DFT results

ordered Zr0.5Hf0.25Ti0.25GeSi (C2, #5)
functional: MS2
remark: doubtful: it includes the strain energy of another functional's geometry
ΔE_mix vs. C2 ZrTiGe2Si2 and C2 ZrHfGe2Si2: 0.327 meV per atom